Calculated properties

## Langmuir–Hinshelwood step Rh(CH2CHCH2)(CO)2* + H* → Rh(CO)2* + CH3CHCH2* on the (211) surface of Rh precovered with 11.2 H per nm², A = 1.07 nm²
optB88-vdW//rev-vdW-DF2 results
remark: the same calculation in rev-vdW-DF2 missed its lab check on clean surfaces' barriers; the layer rearranges into a higher form than its reference, and a lower one may exist; the barrier may be too low, as DFT didn't follow the whole path; DFT didn't follow the whole path
activation barrier from the separately adsorbed reactants: 0.84 eV